1. Si-OH/Ge-H-terminated Si0.5Ge0.5(100), every dimer having OH on its Si and H on its Ge, on alternate sides of the row, reaction O-H* + RuO4 → O-RuO3(OH)*, in-plane cell area 1.22 nm²: r2SCAN+rVV10 (remark: one random arrangement of the alloy) H-O distance at the transition state (a bond that the reaction forms) 1.15 Å, Ru-O distance at the transition state (a bond that the reaction forms) 2.69 Å, O-H distance at the transition state (a bond that the reaction breaks) 1.27 Å, lower bound on the transition state's imaginary frequency 896 cm-1
2. amorphous Si3N4 with 4.3 NH2 and 4.3 NH per nm², carrying the product of N-H* + Ru(dmpd)2 → N-Ru(dmpd)* + Hdmpd, reaction Ru(dmpd)* + H2 → RuH(dmpd)* + H* (with that H on an atom that held the fragment), in-plane cell area 1.16 nm²: optB88-vdW//r2SCAN+rVV10 (remark: not checked against measurements; its edge-sharing tetrahedra may be unusually reactive; one patch of a glass that a learned potential made; the precursor's own reaction is doubtful; the slab has a lower form) activation barrier (from the adsorbed state) 0.56 eV, transition-state energy (relative to the separated reactants) 0.49 eV, reaction energy (from the separated reactants to the adsorbed products) -0.21 eV
3. bare Mo(110), reaction C2H5O* → C2H5* + O* at a full inhibitor layer of ethanol (bound by EtOH → C2H5O* + ½ H2; 5.9 per nm²), 1.54 nm² cell: transition-state theory on rev-vdW-DF2//r2SCAN+rVV10 (remark: r2SCAN+rVV10 missed its lab check on layers' densities and losses; the loss may only thin the layer; the product can fall back, so it assumes a further step that takes 1 s; the products may lie far above their lowest places; the reference surface relaxed to a lower form; the top and products are at different molecules of the layer; with estimated vibrations) log10 of the net rate per site in s⁻¹, ignoring competing reactions (150 °C) 4.3, log10 of the net rate per site in s⁻¹, ignoring competing reactions (250 °C) 6.1, log10 of the net rate per site in s⁻¹, ignoring competing reactions (350 °C) 6.2, log10 of the net rate per site in s⁻¹, ignoring competing reactions (450 °C) 5.4
4. AlN(0001), with NH2 on three in four of the top Al atoms and NH3 on the rest, carrying the product of N-H* + RuCp2 → N-Ru(C5H5)* + CpH, reaction Ru(C5H5)* + H2 → RuH* + CpH, in-plane cell area 1.00 nm², pressure of the gas 10 Pa: transition-state theory on optB88-vdW//r2SCAN+rVV10 (remark: not checked against measurements; a structure isn't fully relaxed; an approximate top, which may be no true saddle; the polar slab has an unscreened field; the reference surface relaxed to a lower form; the saddle covers only part of the step) Arrhenius activation energy of the reaction from the adsorbed state (250 °C) 1.67 eV, log10 of the rate constant of the reaction from the adsorbed state in s⁻¹ (250 °C) -5.4, log10 of the reverse rate constant in s⁻¹ (250 °C) 8.8, log10 of the forward rate per site in s⁻¹, ignoring the reverse reaction (250 °C) -12.7